Computed values

According to r2SCAN+rVV10, the reaction Si-CH3 + HCl → Si-Cl + CH4 of one molecule with one Si-CH3 bond in organosilicate glass (SiCOH) with one methyl group to three Si (modelled as Si30C10O55H30) (at one 1.84 Å bond picked as typical, with the attacked Si bonded to 3 O and 1 C, and the leaving C to 3 H and 1 Si at angles of 107°, 113° and 114° to the bond) (remark: this method missed its lab check on reaction energies; the glass is a bond-switching model) has a change in Gibbs free energy for reaction plus byproduct release to the gas at 1 bar per gaseous species and 25 °C of -0.93 eV, a change in Gibbs free energy for reaction plus byproduct release to the gas at 1 bar per gaseous species and 400 °C of -0.90 eV and a change in Gibbs free energy for reaction plus byproduct release to the gas at 1 bar per gaseous species and 900 °C of -0.84 eV.

At the r2SCAN+rVV10 level, the reaction Si-CH3 + NH3 → Si-NH2 + CH4 of one molecule with one Si-CH3 bond in a-SiC:H with 42 at.% H (modeled as Si40C44H60) (at a representative 1.89 Å Si–C bond, with the attacked Si coordinated by 4 C, and the leaving C by 3 H and 1 Si at 104°, 109° and 122° to that bond) (remark: this method missed its lab check on reaction energies; the glass is a bond-switching model) shows a change in Gibbs free energy for reaction plus byproduct release to the gas at 1 bar per gaseous species and 25 °C of -0.74 eV, a change in Gibbs free energy for reaction plus byproduct release to the gas at 1 bar per gaseous species and 400 °C of -0.72 eV and a change in Gibbs free energy for reaction plus byproduct release to the gas at 1 bar per gaseous species and 900 °C of -0.68 eV.

At the r2SCAN+rVV10 level, the reaction Si-O + NH3 → Si-NH2 + H-O of one molecule with one Si-O bond in a-Si4O5N2 (attack on Si bonded to 3 O and 1 N, cleaving one typical 1.62 Å bond to O that bridges 2 Si at 124°) (remark: this method missed its lab check on reaction energies; a learned potential made the glass; other bonds change too; the attacked bond doesn't fully break) shows a reaction free energy ΔG (T = 25 °C, p = 1 bar for each gas) of 2.02 eV, a reaction free energy ΔG (T = 400 °C, p = 1 bar for each gas) of 2.68 eV and a reaction free energy ΔG (T = 900 °C, p = 1 bar for each gas) of 3.53 eV.

According to r2SCAN+rVV10, the reaction Si-N + H2O → Si-OH + H-N of one molecule with one Si-N bond in a-SiCN:H with 39 at.% H (modeled as Si36N22C28H54) (one scissile bond of 1.79 Å chosen for a low-energy product, 4 N around the attacked Si, 3 Si around the leaving N at 112° and 127° to the scissile bond) (remark: this method missed its lab check on reaction energies; the glass is a bond-switching model) has a reaction free energy ΔG (T = 25 °C, p = 1 bar for each gas) of -1.19 eV, a reaction free energy ΔG (T = 400 °C, p = 1 bar for each gas) of -0.59 eV and a reaction free energy ΔG (T = 900 °C, p = 1 bar for each gas) of 0.16 eV.

According to r2SCAN+rVV10, the reaction Si-O + HF → Si-F + H-O of one molecule with one Si-O bond in densified amorphous SiO2 (at one 1.65 Å bond picked for a low transition state, with the attacked Si bonded to 4 O, and the leaving O to 2 Si at an angle of 124° to the bond) (remark: this method missed its lab check on reaction energies; the glass is a bond-switching model) has a reaction free energy ΔG (T = 25 °C, p = 1 bar for each gas) of -0.56 eV, a reaction free energy ΔG (T = 400 °C, p = 1 bar for each gas) of 0.01 eV and a reaction free energy ΔG (T = 900 °C, p = 1 bar for each gas) of 0.74 eV.

At the r2SCAN+rVV10 level, the reaction Si-N + H2O → Si-OH + H-N of one molecule with one Si-N bond in silicon-rich hydrogenated amorphous silicon nitride (SiN:H) with 13% H (modelled as Si52N56H16) (at one 1.75 Å bond picked for a low transition state, with the attacked Si bonded to 3 N and 1 Si, and the leaving N to 1 H and 2 Si at angles of 109° and 123° to the bond) (remark: this method missed its lab check on reaction energies; the glass is a bond-switching model; the attacked bond doesn't fully break) shows a reaction free energy ΔG (T = 25 °C, p = 1 bar for each gas) of -0.54 eV, a reaction free energy ΔG (T = 400 °C, p = 1 bar for each gas) of 0.08 eV and a reaction free energy ΔG (T = 900 °C, p = 1 bar for each gas) of 0.88 eV.

At the r2SCAN+rVV10 level, the reaction Al-O + H2O → Al-OH + H-O of one molecule with one Al-O bond in amorphous Al3O3N (at one 1.84 Å bond picked as typical, with the attacked Al bonded to 3 O and 1 N, and the leaving O to 3 Al at angles of 112° and 141° to the bond) (remark: this method missed its lab check on reaction energies; a learned potential made the glass; other bonds change too; the search is unsure in glasses with a metal; the molecule falls apart with no barrier) shows a reaction free energy ΔG (T = 25 °C, p = 1 bar for each gas) of 1.32 eV, a reaction free energy ΔG (T = 400 °C, p = 1 bar for each gas) of 2.00 eV and a reaction free energy ΔG (T = 900 °C, p = 1 bar for each gas) of 2.90 eV.

At the r2SCAN+rVV10 level, the reaction Si-O + NH3 → Si-NH2 + H-O of one molecule with one Si-O bond in amorphous Si2N2O (at one 1.63 Å bond picked for a low transition state, with the attacked Si bonded to 3 O and 1 N, and the leaving O to 2 Si at an angle of 122° to the bond) (remark: this method missed its lab check on reaction energies; a learned potential made the glass; the attacked bond doesn't fully break) shows a reaction free energy ΔG (T = 25 °C, p = 1 bar for each gas) of 0.56 eV, a reaction free energy ΔG (T = 400 °C, p = 1 bar for each gas) of 1.18 eV and a reaction free energy ΔG (T = 900 °C, p = 1 bar for each gas) of 1.95 eV.